First-principles data

When BiTh2N2 in I4/mmm is calculated with r²SCAN, the avg. Bader charge (Bi) is -1.14 e, the avg. Bader charge (Th) is 2.30 e and the avg. Bader charge (N) is -1.73 e.